First-principles data

Q: What does DFT (r2SCAN) give for potassium platinum oxide (K₃PtO₄) [P2/c]?
A: The V/N is 15.5 Å³ per atom.

Q: What does r2SCAN+rVV10 give for Na₂Sr₃LaCuZn₄Si₅ [R3m]?
A: The V/N is 22.4 Å³ per atom.

Q: What does DFT (r2SCAN) give for intermetallic PaPdGa₄Sn [Pmm2]?
A: The V/N is 19.5 Å³ per atom.

Task: estimate the hybrid DFT (HSE06) result for Ba₅MgSc₂Mo₂O₁₅ [Immm].
Answer: V/N 13.6 Å³ per atom